DFT results

## Cu2ZnSn0.875Ge0.125S4 (I-4), random alloy
HSE results
calculated SOC-corrected band gap: 1.36 eV
calculated bandgap bowing coefficient b: 0.19 eV

## La4N2SSe2 (C2/m), (001) facet, outermost layer Se, subsurface La, from the bulk band edges
r²SCAN results
ionisation energy: 5.3 eV

## CaO11P4 (P21/c), (001) facet, outermost layer a half-occupied layer of O, subsurface a half-occupied layer of O and 2 O
r²SCAN results
occupied surface-state energy relative to the VBM: 1.16 eV
depth of empty surface states below the conduction band minimum: 1.98 eV
mean tensile surface stress (τ11 + τ22)/2: 0.1 N/m

## Cd2Se3Zn (Imm2), F on the Se site (F_Se), 2b position, fractional coordinates 0, 0.5, 0.72, optimal growth conditions for forming the defect
r2SCAN+rVV10 with HSE06 band edges results
remark: further charges may be stable
midgap formation energy: 0.87 eV

## ordered Mg0.5Cd0.5Se (P3m1), In on the Cd site (In_Cd)
r2SCAN+rVV10 with HSE06 band edges results
remark: further charges may be stable
number of unpaired electrons per defect of charge +1: 0.00
number of unpaired electrons per defect of charge 0: 1

## SrCrTeO6 (P312), (0001) surface, ending in half a plane of Sr over 3 O, from the bulk band edges
HSE results
E_vac − E_CBM: 2.1 eV

## BaSb2F12 (P-1), O on F's site, site 2i at 0.13 0.46 0.85
r2SCAN+rVV10 with HSE06 band edges results
remark: further charges may be stable
(2+/3+) triple donor level above the valence band: 1.03 eV
(2+/3+) triple donor level below the conduction band: 6.35 eV
(+/2+) double donor level above the valence band: 1.28 eV
(+/2+) double donor level below the conduction band: 6.10 eV
(0/+) donor level above the valence band: 1.49 eV
(0/+) donor level below the conduction band: 5.89 eV

## AuCa2Si (R3m)
r2SCAN+rVV10 results
exfoliation energy per unit area: 53.9 meV/Å²
per-atom exfoliation energy: 212 meV/atom
single-layer electronic density of states at the Fermi energy: 0.67 per eV per atom
monolayer work function: 2.98 eV
M_tot (monolayer): 0.55 μB per formula unit